{"formula": "tetragonal Zn2NiSc3", "sg": "P4/mmm", "xc": "r2SCAN", "volume [Å³ per atom]": 17.5}
{"formula": "MgCdS2", "sg": "P3m1", "case": "-1% uniaxial strain along [1-100]", "xc": "PBEsol", "volume [Å³ per atom]": 23.6}
{"formula": "tetragonal Ca4S3Se", "sg": "P4/mmm", "case": "at a pressure of 0.5 GPa", "xc": "WC", "volume [Å³ per atom]": 23.0}
{"formula": "MgZn2O3", "sg": "Imm2", "xc": "r2SCAN", "volume [Å³ per atom]": 11.8}